First-principles data

## RbCdBiBrCl5 in P1, triclinic
LAK results
remark: doubtful: it includes the strain energy of another functional's geometry
energy of mixing from RbCdBiBr6 and RbCdBiCl6 in the P312 structure: -1.006 meV/atom